Computed values

formula, symmetry, theory, result
Gd2Cu2Cd, P4/mbm, r2SCAN, elastic constant (C11) 98.1 GPa; elastic constant (C12) 55.7 GPa; elastic constant (C13) 60.7 GPa; elastic constant (C33) 84.2 GPa; elastic constant (C44) 39.6 GPa; elastic constant (C66) 32.8 GPa
Sc6Ge2P3Se, C2/m, r2SCAN, "electrons per atom (filled shells, Sc 3d) 1.8; band centre from the Fermi level (filled shells, Sc 3d) -2.34 eV; electrons per atom (filled shells, Ge 4s) 1.5; band centre from the Fermi level (filled shells, Ge 4s) -7.99 eV; electrons per atom (filled shells, Ge 4p) 3.2; band centre from the Fermi level (filled shells, Ge 4p) -1.52 eV"
YAu6Al, C2/m, r2SCAN, volume 18.3 Å³/atom
NaYCd2O4, I4/mmm, r²SCAN+SOC, valence spin splitting 0.00 meV; valence spin splitting coefficient α 0.00 eV Å; conduction spin splitting 0.00 meV; conduction spin splitting coefficient α 0.00 eV Å